Simulation summary

| compound | space group | functional | remark | top optical phonon [cm-1] |
|---|---|---|---|---|
| Ti4Ru5Al | P4/mmm, no. 123 | SevenNet-l3i5 (machine-learned potential) | without LO-TO splitting | 401 |